* near-interface Zn_Hf in an a-HfO<sub>2</sub>/a-In<sub>3</sub>GaZn<sub>2</sub>O<sub>8</sub> stack, distance to interface 2 = 1.7 Å, in a-HfO<sub>2</sub>, O coordination number 6: TASK (remark: one site in one model; shallow levels aren't counted) stable charge with the Fermi level at the VBM of amorphous In3GaZn2O8 2 e, stable charge with the Fermi level at the CBM of amorphous In3GaZn2O8 -2 e